Simulation summary

With LDA, we obtain for antipolar orthorhombic (Pbca) ZrO2 with Mg on 3.12% of the cation sites and W on 3.12% of the cation sites (stress-free, one quasi-random Zr30MgWO64 cell) (remark: not checked against measurements) a shortest edge of the pseudocubic cell of 4.978 Å, a middle edge of the pseudocubic cell of 5.024 Å and a longest edge of the pseudocubic cell of 5.199 Å.
With r2SCAN+rVV10, we obtain for the etch step *RuBr + *Br → RuBr2(g) (the Ru is an adatom, and takes Br from the terrace) on RuAl(110) surface carrying 1.0 Br atoms per nm² on its terrace (1.00 nm² slab cell) (remark: r2SCAN+rVV10's magnetism here may be an artefact) a Bader charge of the reacting Al atom at the transition state of 1.97 e and a Bader charge of the reacting Br atom at the transition state of -0.48 e.
Calculations on interstitial H near the interface of Al2O3 on Al0.25Ga0.75N(0001) (0.9 Å into the Al0.25Ga0.75N from interface 2, the N face, (000-1), of Al0.25Ga0.75N against Al2O3, bonded to 1 N at charge +1, bonded to 2 Al at charge -1) with HISS (remark: one site in one model; a metastable level in HSE06; the H stays a proton, with its electrons on the stack's own atoms; its depth differs with its charge; the same calculation in HSE06 missed its lab check) yield a transition level above valence band of Al0.25Ga0.75N (0/-1) of 2.29 eV.
With PBEsol, we obtain for the Pt solute atom at the (100) surface of Cu in No. 225 (stepped (9 -1 1) surface without reconstruction, 11.4 Å terraces, steps parallel to [011], one first-layer Cu at the terrace center replaced by Pt for every 7.6 Å of step) (remark: converged only to about 0.04 eV) a change in the work function from the clean surface's of 0.10 eV.
Calculations on amorphous Ga2O3 after uptake of one water molecule (molecular, or dissociative to give two OH) (at a site beside a void where it rests at charge 0 as two hydroxyls, with O bonded to Ga at 1.82 Å, Ga at 2.08 Å, and O bonded to Ga at 1.88 Å, Ga at 1.98 Å, Fermi level at the conduction band minimum, against water vapour) with DD-PBE0 (remark: a learned potential made the glass; not checked against measurements, and a related check on crystals missed; without dispersion; one site in one model) yield a formation energy (charge 0) of -1.40 eV.
With r2SCAN on r2SCAN+rVV10 geometries, we obtain for the reaction Al-O + HF → Al-F + H-O of one molecule with one Al-O bond in MgAl2O4 in non-crystalline form (at one 1.84 Å bond chosen for a low-energy saddle point, where the Al under attack has 5 O neighbours and the leaving O has 2 Al and 1 Mg, its other bonds lying at 94° and 141° to this one) (remark: barely checked against measurements; a learned potential made the glass; probably about 0.2 eV too low, to judge by coupled cluster on molecules; the search is unsure in glasses with a metal; the attacked bond doesn't fully break) a transition-state energy (relative to the free gas and the empty glass) of -0.11 eV and an activation barrier (from the molecule's lowest state beside the bond) of 0.26 eV.
Calculations on polar orthorhombic (Pca21) HfO2 with Sc on 12.5% of the cation sites and compensating vacancies on 3.12% of the O sites ((001) film at -2% biaxial strain, one quasi-random Hf28Sc4O62 cell, uniform polarization reversal through the tetragonal structure) with LDA (remark: the same calculation in r2SCAN+rVV10 missed its lab check; the tetragonal structure is distorted; real films switch at far lower fields) yield an intrinsic coercive field from the path's steepest slope (forward) of 16.8 MV/cm and an intrinsic coercive field from the path's steepest slope (backward) of 10.3 MV/cm.
With rev-vdW-DF2, we obtain for MoBr4 on Si-terminated tetragonal MoSi2(112) with 6.5 CH3 nm⁻² preadsorbed (slab cell with a surface area of 1.24 nm²) (remark: the surface itself rearranges; the layer rearranges into a higher form than its reference, and a lower one may exist; an adsorbed state may be short-lived; the layer has a lower arrangement that the search missed; may include a further rebuilding of the surface) a net Bader charge on the adsorbate of -0.16 e, a work function change on adsorption of 0.61 eV and a highest harmonic wavenumber of the adsorbate of 303 cm-1.